gaseous SbFCl2 by PBE0-D3(BJ) => d(Sb-F), centre to ligand 1.898 Å, d(Sb-Cl), centre to ligand 2.327 Å, q_IAO of the central Sb 1.30 e, QTAIM charge on the central Sb 1.79 e